Calculated properties

RuCp2 adsorbed on bare bixbyite Y2O3(111), coverage 0.52 per nm², intact; rev-vdW-DF2//r2SCAN+rVV10 (remark: not checked against measurements); Ead (negative values indicate attraction to the surface) -0.99 eV
a-In–Ga–Zn–O with cation ratio In:Ga:Zn = 5:1:3, Zn atom (neighbours O at 1.83, 1.84 and 2.04 Å; nearest metal In at 2.90 Å; 2.4 Å from the defect) at an O vacancy (charge +2; the missing O was bonded to 1 Ga and 2 Zn; nearest metals Zn at 2.4 Å, Zn at 2.5 Å, Ga at 2.7 Å, In at 2.9 Å and Ga at 3.4 Å); r2SCAN ΔSCF (remark: not checked against measurements; a learned potential made the glass; without the cell's charged background, about 0.2 eV higher per unit of positive charge); Zn 2p core-level shift (CLS) from the mean Zn binding energy in the pristine film 0.88 eV
amorphous SiO2 with a methylated surface, used as a model of SiOCH, having 2.8 Si-CH3 and 1.4 OH per square nanometer, benzotriazole adsorbed, 1.45 nm² slab cell, gas phase at 10 Pa; transition-state theory on ωB97M-V//r2SCAN+rVV10 (remark: not checked against measurements; one patch of a glass that a learned potential made; the slab may have a lower form); log10 of the equilibrium site occupancy (fraction of sites) by the intact molecule at 250 °C, neglecting reactions -5.3
Ca5Hg3 [I4/mcm], r2SCAN structure; LAK; (ρ₀λ)_a, constant mean free path 23.4 ×10⁻¹⁶ Ω m²; product of bulk resistivity and electron mean free path for current along c, with constant mean free path 17.6 ×10⁻¹⁶ Ω m²; resistivity × mean free path (constant MFP, based on direction-averaged conductivity) 21.0 ×10⁻¹⁶ Ω m²
gaseous Ti(OiPr)2, name: diisopropoxotitanium; PBE0-D3(BJ)//ωB97X-D3(BJ) (remark: not checked against measurements); VIE 6.38 eV; adiabatic ionisation potential (AIP) 6.14 eV; E(neutral) − E(anion) with both at the neutral equilibrium geometry 0.34 eV; electron affinity E(optimized neutral) − E(optimized anion) 0.41 eV; anion vertical electron detachment energy (VEDE) 0.42 eV
an isolated pair of neutral He and Fe atoms, lowest electronic state found, classical scattering by the repulsive part of the potential, by centre-of-mass energy; scalar-relativistic Hartree-Fock (remark: not checked against measurements); elastic momentum-transfer cross section Qm at 100 eV 1.19 Å²; elastic momentum-transfer cross section Qm at 300 eV 0.558 Å²; elastic momentum-transfer cross section Qm at 1000 eV 0.221 Å²; elastic momentum-transfer cross section Qm at 3000 eV 0.0761 Å²
TiH + F channel of gas-phase TiHF dissociation; CCSD(T)//ωB97X-D3(BJ) (remark: not checked against measurements); BDE(0 K) 6.48 eV
beta-Si3N4 [P63/m], C on N's site next to interstitial H, charge 0, Cs symmetry, atom: the defect's H, with 1 C as neighbours; r²SCAN; on-site force constant along the stiffest axis (all other atoms fixed) 29.6 eV/Å²; on-site force constant along the intermediate principal axis (all other atoms fixed) 4.65 eV/Å²; lowest eigenvalue of the single-atom Hessian (all other atoms frozen) 3.36 eV/Å²; harmonic ZPE(H) − ZPE(D) 87 meV
reaction Al(Me-amd)(CH3)2* → Al(Me-amd)(CH3)* + CH3* on Ni(111), Me-amd: N,N'-dimethylacetamidinate; r2SCAN+rVV10//rev-vdW-DF2 (remark: the same calculation in rev-vdW-DF2 missed its lab check); reaction barrier measured from the adsorbed reactant 0.01 eV; TS energy vs. gas-phase reactant -2.10 eV
reaction Ir(C2H4)(Cp)* → Ir(Cp)* + C2H4* on Al/Ir-terminated IrAl(110); optB88-vdW//rev-vdW-DF2 (remark: this method puts whole depositions too far uphill); reaction energy with each species adsorbed separately -0.46 eV
PF3 on Ru(0001) with 5.7 preadsorbed CO per nm², 1.59 nm² surface supercell; rev-vdW-DF2 (remark: this method missed its lab check on clean surfaces; the clean surface's cell may differ in width); coverage-induced change in adsorption energy from the clean surface (positive if weaker) 0.11 eV
polar orthorhombic Hf0.5Zr0.5O2 with Ce substituting for 25% of the cations, zero external stress, one Hf12Zr12Ce8O64 SQS supercell, one domain, index 1 for the long axis and 3 for the polar axis, pointing along P relative to fluorite; LDA (remark: not checked against measurements; the polar phase is strongly distorted); piezoelectric strain coefficient d31 3.6 pm/V; piezoelectric strain coefficient d32 -1.2 pm/V; piezoelectric strain coefficient d15 2.2 pm/V; piezoelectric strain coefficient d24 12.5 pm/V
the reaction cyclo[CCCH2CH2CHCHCHCH2]* → cyclo[CCCH2CH2CCHCHCH2]* + H* on Rh(211); RPBE//rev-vdW-DF2 (remark: not checked against measurements); reaction energy with each species adsorbed separately 0.66 eV
melt-quenched amorphous InGaZnO4 (quench rate 3 K/ps), O atom (bonded to 1 In and 2 Ga; 3.52 Å from the defect) at an O vacancy holding one H (charge -1; as H on metal; the missing O was bonded to 2 In and 1 Zn; nearest metals Zn at 1.4 Å, Ga at 1.5 Å, In at 2.4 Å, Zn at 2.9 Å and Zn at 3.5 Å); r²SCAN (remark: not checked against measurements; a learned potential made the glass; metals trap two of the electrons, and in HSE06 such forms are almost never as stable as charge +1; without the cell's charged background, about 0.2 eV higher per unit of positive charge; with the core hole its sign may differ); initial-state O 1s core-level binding energy shift relative to the O average in the defect-free film -0.21 eV; O 1s binding energy shift in the initial-state approximation, relative to the same atom without the defect 0.02 eV
amorphous In-Ga-Zn oxide (In:Ga:Zn = 1:2:1), O atom (neighbours Ga at 1.82 Å (which has 3 O), Zn at 1.93 Å (4 O), In at 2.08 Å (5 O); 2.62 Å from the defect) at an O vacancy holding one H (charge +1; as H on metal; the missing O was bonded to 1 In and 2 Ga; nearest metals Ga at 1.8 Å, In at 1.9 Å, Ga at 2.2 Å, Ga at 3.6 Å and Ga at 3.7 Å); LAK on r2SCAN geometries (remark: such values missed their lab check; a learned potential made the glass; includes a lasting rearrangement of the glass); NQCC C_Q for ¹⁷O 5.64 MHz; electric-field-gradient (EFG) asymmetry η 0.79
wurtzite AlN, substitutional Mo on the Al site, orientation-averaged, defect charge +1, spin moment 2 μB, concentration 1·10²⁰ cm⁻³, neglecting scattering by free electrons and holes; r2SCAN + T-matrix and Boltzmann transport (remark: this method missed its lab check on dopants that give free carriers; the defect's scattering is probably a little low; leaves out scattering by the defect's spin or reorientation); lattice thermal conductivity κL at 200 K 185 W m⁻¹ K⁻¹; lattice thermal conductivity κL at 400 K 107 W m⁻¹ K⁻¹; lattice thermal conductivity κL at 600 K 76.8 W m⁻¹ K⁻¹